Calculated properties

DFT (PBEsol) run on PtCo2Si6 in Immm, -1.5% (100) biaxial strain finished: density of states within about 0.2 eV of the Fermi energy = 0.284 states/eV per atom, strain-induced change in total energy = 5.860 meV/atom, average in-plane normal stress (+ tensile, − compressive) = -4.560 GPa
DFT (PBEsol) run on MnS in P63/mmc, at 10 GPa (remark: doubtful) finished: (V − V0)/V0 = -12.90 %
DFT (PBE) run on InHF2 in P4/mmm finished: electron effective mass m* = 0.28 m_0
PBE+U run on Fe3VNa4O8 in C2/m finished: largest single-site spin moment (m_max) = 4.280 μB
PET-OMat-S (machine-learned potential) run on SnGeSi in Imm2 finished: ΔEf = 0.10 eV/atom
DFT (PBEsol) run on spinel copper cobalt sulfide, +0.8% (001) biaxial strain finished: density of states within about 0.4 eV of the Fermi energy = 0.514 states/eV per atom
DFT (PBEsol) run on VNbTi2O8 in Immm, -2.4% (010) biaxial strain finished: lattice constant a = 5.755 angstrom, b-axis length = 6.584 angstrom, unit-cell edge length c = 6.430 angstrom, calculated density = 5.010 g/cm^3, mean nearest-neighbour distance = 1.927 angstrom, shortest bond length from Ti to its first coordination sphere = 1.924 angstrom
DFT (PBE) run on SnPbCa2O6 in P4/mmm finished: volume = 14.4 Å³/atom
PBE+D3(BJ) run on Ga4TeSe3 in P3m1, -3% (0001) biaxial strain finished: lattice constant a = 3.738 angstrom, unit-cell edge length c = 16.36 angstrom, calculated density = 5.398 g/cm^3, mean nearest-neighbour distance = 2.467 angstrom, shortest bond length from Se to its first coordination sphere = 2.464 angstrom, d_max from Se to its first coordination shell = 2.467 angstrom
DFT (PBE) run on Sn2PbSrO6 in P4/mmm finished: electron effective mass m* = 0.22 m_0
SevenNet-l3i5 (machine-learned potential) run on GaNiAgCu in F-43m finished: elastic constant C11 = 132.1 GPa, elastic constant C12 = 133.0 GPa, elastic constant C44 = 51.35 GPa
rev-vdW-DF2 run on Ge4SSe3 in Pm, -1% (001) biaxial strain finished: volume = 22.6 Å³/atom